Simulation summary

## hexagonal ordered Ta0.5Nb0.5S2 (P-6m2, #187)
rVV10 results
formation enthalpy: -1.16 eV/atom

## Sr2HfZrS2O4 (I4/m)
MACE-MPA-0 (machine-learned potential) results
formation enthalpy: -2.81 eV/atom

## cubic Ga2ScAu (Fm-3m, #225)
GGA-PBEsol results
formation enthalpy: -0.46 eV/atom

## Ag2As2S3Te3 (Cm)
MACE-MPA-0 (machine-learned potential) results
formation enthalpy: 0.00 eV/atom

## trigonal W3TaCN3 (P3m1, #156)
DFT-LDA results
remark: doubtful: it includes the strain energy of another functional's geometry
formation enthalpy: -0.65 eV/atom

## orthorhombic Pb3Ge5 (C222, #21)
DFT-LDA results
remark: doubtful: it includes the strain energy of another functional's geometry
formation enthalpy: 0.21 eV/atom

## monoclinic Ge11Si (Cm, #8)
MS2 results
remark: doubtful: it includes the strain energy of another functional's geometry
formation enthalpy: 0.02 eV/atom

## tetragonal PdCu2H2 (I4/mmm, #139)
DFT-LDA results
remark: doubtful: it includes the strain energy of another functional's geometry
formation enthalpy: -0.04 eV/atom

## hexagonal ordered W0.5Mo0.5STe (P-6m2, #187)
GGA-PBE results
remark: doubtful: it includes the strain energy of another functional's geometry
formation enthalpy: -0.42 eV/atom

## tetragonal Ti4H5 (P-42m, #111)
TPSS results
remark: doubtful: it includes the strain energy of another functional's geometry
formation enthalpy: -0.45 eV/atom

## monoclinic PtGeNi2Si4 (P2/m, #10)
GGA-PBE results
formation enthalpy: -0.26 eV/atom

## orthorhombic ordered CuIn0.5Ga0.5O2 (Imm2, #44)
GGA-PBEsol results
formation enthalpy: -1.26 eV/atom

## orthorhombic Sn2Si5Ge7 (Imm2, #44), Imm2 site ordering, fraction of unlike pairs = 43%
GGA-PBE results
remark: doubtful: it includes the strain energy of another functional's geometry
formation enthalpy: 0.08 eV/atom

## monoclinic ordered Mo0.2W0.8Ge0.6Si1.4 (Cm, #8)
r²SCAN+SOC results
remark: doubtful: it includes the strain energy of another functional's geometry
formation enthalpy: -0.18 eV/atom

## Hf2TiS6 (P-3m1)
r²SCAN+D3(BJ) results
formation enthalpy: -1.77 eV/atom

## hexagonal Pd2PBr (P-6m2, #187)
rev-vdW-DF2 results
formation enthalpy: 0.08 eV/atom